DFT results

1. α-cristobalite SiO2(101) with 4.9 single silanols per nm², band of the O-C stretch of CH3 bonded to O (mixed with the Hf-O stretch of O bonded to C and Hf; the highest in wavenumber of 3 such; one mode per cell) at the reacting site before the step O-Hf(OMe)3* + H2O → O-Hf(OH)(OMe)2* + MeOH (earlier: Hf(OMe)4 monomer binds at O-H and loses OMe as MeOH), 1.6 nm² cell: rev-vdW-DF2 average length of the bonds undergoing the stretching vibration 1.405 Å